First-principles data

Formula & Symmetry & Theory & Result \\
\hline
RbCrUO6(NO3) & P21/c & DFT-r2SCAN & main component V$_{zz}$ of the EFG tensor at Rb 3.14 ×10²¹ V/m²; asymmetry parameter of the electric field gradient at Rb 0.63; magnitude of the Rb quadrupole coupling constant 10.1 MHz; highest ν$_{NQR}$(Rb) 5.39 MHz; main component V$_{zz}$ of the EFG tensor at Cr -1.11 ×10²¹ V/m²; asymmetry parameter of the electric field gradient at Cr 0.88 \\
Ag$_4$AuSn & No. 38 & DFT-r2SCAN & average Bader charge of Ag 0.03 e; average Bader charge of Au -0.33 e; average Bader charge of Sn 0.22 e \\
FrGeF$_5$ & No. 74 & DFT-r2SCAN & E(VB) − E(VB−1) 0.00 eV \\
Y$_6$Mg$_{23}$Ru & No. 225 & DFT-r2SCAN & elastic constant C$_{11}$ 56.1 GPa; elastic constant C$_{12}$ 36.3 GPa; elastic constant C$_{44}$ 33.6 GPa \\
MgMo2Si2 & P4/mbm & DFT-r2SCAN & average Bader charge of Mg 1.61 e; average Bader charge of Mo -0.08 e; average Bader charge of Si -0.72 e \\
Li3YBi2 & P-3m1 & DFT-r2SCAN & G-modulus 31.8 GPa; tensile modulus 76.0 GPa; negative ratio of transverse to axial strain 0.20; ρ$_{calc}$ 6.44 g/cm³; bulk modulus (K) 41.7 GPa; universal anisotropic index 0.84 \\
CrFe$_7$ & No. 139 & DFT-r2SCAN & elastic constant C$_{11}$ 276 GPa; elastic constant C$_{12}$ 67.6 GPa; elastic constant C$_{13}$ 112 GPa; elastic constant C$_{33}$ 240 GPa; elastic constant C$_{44}$ 105 GPa; elastic constant C$_{66}$ 55.2 GPa \\
KBrF$_4$ & No. 140 & r²SCAN shifted to the HSE06 gap & n(0) 1.60; electronic part of the relative permittivity (ε$_{el}$) 2.57; index of refraction n for 589 nm light 1.63; birefringence Δn at long wavelengths 0.164; birefringence at a wavelength of 589 nm 0.176; Abbe value 35 \\